Calculated properties

According to optB88-vdW//r2SCAN+rVV10, the reaction Ge-H* + PH2(tBu) → Ge-PH2* + isobutane (PH2(tBu) = (tert-butyl)phosphine) on (2×1)-reconstructed Si0.5Ge0.5(100) with each dimer atom capped by one H (surface cell area 1.22 nm²) (remark: r2SCAN+rVV10 missed its lab check on barriers; a lower path may exist; a structure isn't fully relaxed; one random arrangement of the alloy) has an activation barrier (from the adsorbed state) of 2.71 eV and a transition-state energy (relative to the separated reactants) of 2.24 eV.
At the r2SCAN+rVV10 level, the reaction O-H* + Ru(EtCp)2 → O-Ru(EtCp)* + EtCpH (Ru(EtCp)2 = bis(ethylcyclopentadienyl)ruthenium) at a full inhibitor layer of aniline (bound by aniline + OH* → C6H6N* + H2O; 3.3 per nm²) on hydroxyl-covered hexagonal La2O3(0001) (OH coverage 10.0 nm⁻²) (surface cell area 1.20 nm²) (remark: not checked against measurements; from a constrained structure, not a true saddle; the slab has a lower form; the surface has many forms, and lower ones may exist) shows a transition-state energy (relative to the separated reactants) of 4.99 eV, an activation barrier (from the adsorbed state) of 5.77 eV and a shift of the transition-state energy by the inhibitor (inhibited less uninhibited surface, each at its best site) of 3.69 eV.
At the optB88-vdW//r2SCAN+rVV10 level, the reaction Ru(EtCp)2 → Ru(EtCp)* + EtCp* (Ru(EtCp)2 = bis(ethylcyclopentadienyl)ruthenium) on bare a-HfO2 (surface cell area 1.19 nm²) (remark: r2SCAN+rVV10 missed its lab check on barriers; a lower path may exist; crowded by its periodic images; one patch of a glass that a learned potential made) shows an activation barrier (from the adsorbed state) of 2.34 eV.
According to transition-state theory on optB88-vdW//r2SCAN+rVV10, the reaction Mo(cht)(CO)3 → Mo(cht)(CO)3* (between the inhibitors; Mo(cht)(CO)3 = tricarbonyl(cycloheptatriene)molybdenum) at a full inhibitor layer of bis(dimethylamino)dimethylsilane (bound by SiMe2(NMe2)2 → SiC6H17N2* + ½ H2; 2.0 per nm²) on bare Mo(110) (1.54 nm² cell, gas at 10 Pa) (remark: not checked against measurements; from a constrained structure, not a true saddle; the inhibitors move aside, over an unknown barrier; the top may be a constrained point on the way into the layer; with estimated vibrations) has a log10 of the rate constant of the reaction from the adsorbed state in s⁻¹ (250 °C) of 1.3.
At the transition-state theory on rev-vdW-DF2//r2SCAN+rVV10 level, tetrakis(dimethylamido)hafnium adsorbed on a full inhibitor layer of benzenethiol (bound by PhSH → C6H5S* + ½ H2; 2.0 per nm²), less one molecule per cell, on clean (110) facet of W (A = 1.48 nm², P = 10 Pa) (remark: not checked against measurements; with estimated vibrations) shows a log10 of the equilibrium fractional coverage by the intact molecule, ignoring reactions (250 °C) of -1.1.
At the rev-vdW-DF2//r2SCAN+rVV10 level, the reaction O-[C3H9Si]* + HfCl4 → O-HfCl3* + [C3H9Si]Cl at a full inhibitor layer of (dimethylamino)trimethylsilane (bound by SiMe3(NMe2) + H* → SiC3H9* + C2H7N; 2.5 per nm²) on hydroxylated α-cristobalite SiO2(101) (4.9 single silanols/nm²) (surface cell area 1.63 nm²) (remark: not checked against measurements) shows a transition-state energy (relative to the separated reactants) of 1.31 eV and a reaction energy (from the separated reactants to the separated products) of -0.18 eV.
According to transition-state theory on r2SCAN+rVV10, the reaction Ru(C6H6)(chd) → C12H13Ru* + H* (by C-H scission; Ru(C6H6)(chd) = (benzene)(1,3-cyclohexadiene)ruthenium) at a full inhibitor layer of butanethiol (bound by BuSH → C4H9S* + ½ H2; 6.1 per nm²), less one molecule per cell, on bare Cu(111) (1.48 nm² cell, gas at 10 Pa) (remark: not checked against measurements; with estimated vibrations) has a Arrhenius activation energy of the reaction from the adsorbed state (250 °C) of 2.47 eV, a log10 of the prefactor of the reaction from the adsorbed state in s⁻¹ (250 °C) of 13.5, a log10 of the rate constant of the reaction from the adsorbed state in s⁻¹ (250 °C) of -10.3, a log10 of the reverse rate constant in s⁻¹ (250 °C) of 9.6 and a log10 of the reaction probability per collision (250 °C) of -23.4.
According to transition-state theory on optB88-vdW//r2SCAN+rVV10, the reaction Ru(acac)2(CO)2 → RuC12H14O6* (in which the surface's Si-Si bond parts; Ru(acac)2(CO)2 = bis(acetylacetonato)dicarbonylruthenium) on H/Si(100)-(2×1) at one H per dimer atom (A = 2.36 nm², P = 10 Pa) (remark: r2SCAN+rVV10 missed its lab check on sticking probabilities; with estimated vibrations) has a log10 of the rate constant of the reaction from the adsorbed state in s⁻¹ (250 °C) of -7.6.
At the transition-state theory on r2SCAN+rVV10 level, the reaction O-H* + Ru(cymene)(chd) → O-Ru(cymene)(chd·H)* (Ru(cymene)(chd) = (1,3-cyclohexadiene)(p-cymene)ruthenium) on amorphous MoO3 slab with a surface OH density of 4.1 per nm², modeling the native oxide on molybdenum (A = 1.46 nm², P = 10 Pa) (remark: this method missed its lab check on sticking probabilities; a lower path may exist; an upper limit; from a constrained structure, not a true saddle; one patch of a glass that a learned potential made; the product can fall back, so it assumes a further step that takes 1 s; with estimated vibrations) shows a log10 of the net rate per site in s⁻¹, ignoring competing reactions (150 °C) of -8.9, a log10 of the net rate per site in s⁻¹, ignoring competing reactions (250 °C) of -7.3, a log10 of the net rate per site in s⁻¹, ignoring competing reactions (350 °C) of -6.6 and a log10 of the net rate per site in s⁻¹, ignoring competing reactions (450 °C) of -7.6.
According to transition-state theory on optB88-vdW//r2SCAN+rVV10, the reaction MoCl5 → MoCl4* + Cl* at a full inhibitor layer of aniline (bound by aniline + OH* → C6H6N* + H2O; 3.8 per nm²), less one molecule per cell, on disordered RuO2 layer on Ru(0001), with 3.8 OH per nm² (a model of ruthenium's native oxide) (1.57 nm² cell, gas at 10 Pa) (remark: not checked against measurements; from a constrained structure, not a true saddle; its electronic state is in doubt; one patch of a glass that a learned potential made; with estimated vibrations) has a log10 of the reverse rate constant in s⁻¹ (400 °C) of 8.4 and a log10 of the forward rate per site in s⁻¹, ignoring the reverse reaction (400 °C) of 4.1.
At the r2SCAN+rVV10 level, the reaction HfCp2Me2 → C12H15Hf* + H* (by C-H scission; HfCp2Me2 = bis(cyclopentadienyl)dimethylhafnium) at a full inhibitor layer of trimethoxy(propyl)silane (bound by Si(nPr)(OMe)3 → SiC6H15O3* + ½ H2; 1.9 per nm²) on bare Ru(0001) (1.57 nm² cell) (remark: an unconfirmed saddle; the inhibitors move aside, over an unknown barrier) shows a Bader charge of the reacting Ru atom at the transition state of 0.06 e, a Bader charge of the reacting C atom at the transition state of -0.26 e and a Bader charge of the reacting H atom at the transition state of -0.02 e.
According to transition-state theory on optB88-vdW//r2SCAN+rVV10, the reaction Ru(chd)(CO)3 → Ru(chd)(CO)2* + CO (Ru(chd)(CO)3 = tricarbonyl(1,3-cyclohexadiene)ruthenium) on amorphous WO3 slab with a surface OH density of 4.1 per nm², modeling the native oxide on tungsten (A = 1.46 nm², P = 10 Pa) (remark: r2SCAN+rVV10 missed its lab check on sticking probabilities; a lower path may exist; one patch of a glass that a learned potential made) has a Arrhenius activation energy of the reaction from the adsorbed state (250 °C) of 1.58 eV, a log10 of the rate constant of the reaction from the adsorbed state in s⁻¹ (250 °C) of -1.1, a log10 of the reverse rate constant in s⁻¹ (250 °C) of 7.5 and a log10 of the reaction probability per collision (250 °C) of -11.4.
According to transition-state theory on optB88-vdW//r2SCAN+rVV10, MoO2Cl2 adsorbed on a full inhibitor layer of acetylacetone (enol) (bound by Hacac + OH* → C5H7O2* + H2O; 2.8 per nm²), less one molecule per cell, on native cobalt oxide, modelled as wurtzite CoO(0001) with 5.7 bridging OH/nm² (surface cell area 1.40 nm²) (remark: not checked against measurements; this method nearly closes the oxide's gap; with estimated vibrations) has a Arrhenius activation energy of molecular desorption (400 °C) of 3.14 eV, a log10 of the rate constant of molecular desorption in s⁻¹ (250 °C) of -12.6, a log10 of the rate constant of molecular desorption in s⁻¹ (400 °C) of -5.8 and a log10 of the rate constant of molecular desorption in s⁻¹ (550 °C) of -1.5.
At the optB88-vdW//r2SCAN+rVV10 level, Mo(CO)6 adsorbed on a full inhibitor layer of octylphosphonic acid (bound by OctPO3H2 → OctPO3H2*; 4.5 per nm²) on OH-terminated amorphous Al2O3 (7.2 OH nm⁻²) (surface cell area 1.11 nm²) (remark: not checked against measurements; one patch of a glass that a learned potential made; the reference layer relaxed to a lower form; the slab has a lower form) shows a molecular adsorption energy (negative if bound) of -0.68 eV.
According to optB88-vdW//r2SCAN+rVV10, the reaction RuCpEt(CO)2 → Ru(C5H5)(CO)2* + Et* (RuCpEt(CO)2 = dicarbonyl(cyclopentadienyl)(ethyl)ruthenium) at a full inhibitor layer of acetic acid (bound by AcOH → C2H3O2* + ½ H2; 5.6 per nm²), less one molecule per cell, on clean (100) surface of TiN (surface cell area 1.78 nm²) (remark: not checked against measurements) has a transition-state energy (relative to the separated reactants) of 0.38 eV, an activation barrier (from the adsorbed state) of 1.74 eV, a shift of the transition-state energy by the inhibitor (inhibited less uninhibited surface, each at its best site) of 0.68 eV and a reaction energy (from the separated reactants to the adsorbed products) of -0.44 eV.
At the rev-vdW-DF2//r2SCAN+rVV10 level, the reaction MoOF3* + H2 → MoHOF2* + HF on amorphous Ta2O5 with 4.7 OH per nm², carrying the product of O-H* + MoOF4 → O-MoOF3* + HF (surface cell area 1.27 nm²) (remark: not checked against measurements; an unconfirmed saddle; one patch of a glass that a learned potential made; the precursor's own reaction is doubtful; the slab has a lower form) shows an activation barrier (from the adsorbed state) of 1.25 eV and a transition-state energy (relative to the separated reactants) of 1.19 eV.
According to r2SCAN+rVV10, the reaction Hf(NMe2)4 → Hf(NMe2)3* + NMe2* (Hf(NMe2)4 = tetrakis(dimethylamido)hafnium) at a full inhibitor layer of aniline (bound by aniline → C6H6N* + ½ H2; 3.0 per nm²) on clean (111) facet of Rh (surface cell area 0.99 nm²) (remark: an unconfirmed saddle; r2SCAN+rVV10's magnetism here may be an artefact; the inhibitors move aside, over an unknown barrier) has a Bader charge of the reacting Hf atom at the transition state of 2.42 e and a Bader charge of the reacting N atom at the transition state of -1.01 e.
At the transition-state theory on HSE06-D3(BJ)//r2SCAN+rVV10 level, the reaction O-H* + Ru(EtCp)(dmpd) → O-Ru(dmpd)* + EtCpH (Ru(EtCp)(dmpd) = (2,4-dimethylpentadienyl)(ethylcyclopentadienyl)ruthenium) on Cu2O(100) with 5.6×10¹⁴ cm⁻² bridging OH (copper native oxide model) (A = 1.43 nm², P = 10 Pa) (remark: r2SCAN+rVV10 missed its lab check on sticking probabilities; a higher saddle may lie on the way; an upper limit; crowded by its periodic images) shows a log10 of the net rate per site in s⁻¹, ignoring competing reactions (150 °C) of -11.7, a log10 of the net rate per site in s⁻¹, ignoring competing reactions (250 °C) of -9.5, a log10 of the net rate per site in s⁻¹, ignoring competing reactions (350 °C) of -8.3 and a log10 of the net rate per site in s⁻¹, ignoring competing reactions (450 °C) of -7.3.
At the r2SCAN+rVV10 level, the reaction Mo(PhEt)2 → Mo(PhEt)* + PhEt (Mo(PhEt)2 = bis(ethylbenzene)molybdenum) on 4H-SiC(0001):H (one Si–H bond per topmost Si) (surface cell area 0.98 nm²) (remark: this method missed its lab check on barriers; a lower path may exist; crowded by its periodic images; on the hexagonally stacked one of this polytype's two terraces) shows an activation barrier (from the adsorbed state) of 2.18 eV.
According to optB88-vdW//r2SCAN+rVV10, the reaction Mo(CO)6 → Mo(CO)5* + CO on GaN(0001) with 75% of the surface Ga atoms bearing OH and 25% bearing H2O (surface cell area 1.05 nm²) (remark: r2SCAN+rVV10 missed its lab check on barriers; the polar slab has an unscreened field; the slab has a lower form) has an activation barrier (from the adsorbed state) of 1.35 eV and a transition-state energy (relative to the separated reactants) of 0.84 eV.
At the RPBE//r2SCAN+rVV10 level, the reaction Ru(tmm)(CO)3 → C7H5O3Ru* + H* (by C-H scission; Ru(tmm)(CO)3 = tricarbonyl(trimethylenemethane)ruthenium) on clean (110) facet of Ta (surface cell area 1.23 nm²) (remark: r2SCAN+rVV10 missed its lab check on barriers; the adsorbed molecule has a nearly broken bond) shows an activation barrier (from the adsorbed state) of 0.64 eV.
According to r2SCAN+rVV10, the reaction RuEt(CO)2* + H2 → RuH(CO)2* + C2H6 on hydroxylated monoclinic ZrO2(-111), with 4.5 bridging OH per nm², carrying the product of O-H* + RuCpEt(CO)2 → O-RuEt(CO)2* + CpH (surface cell area 1.33 nm²) (remark: not checked against measurements; a higher saddle may lie on the way; the reference surface relaxed to a lower form) has an activation barrier (from the adsorbed state) of 0.57 eV and a transition-state energy (relative to the separated reactants) of 0.49 eV.
At the r2SCAN+rVV10 level, the reaction HfCl4 → HfCl4 (which only trades Cl with the surface, and is left with no bond to it) on Cl- and NH-capped β-Si3N4(0001) (6.0 and 6.0 sites/nm², respectively) (surface cell area 1.50 nm²) (remark: this method missed its lab check on barriers) shows an activation barrier (from the adsorbed state) of 1.67 eV and a transition-state energy (relative to the separated reactants) of 1.33 eV.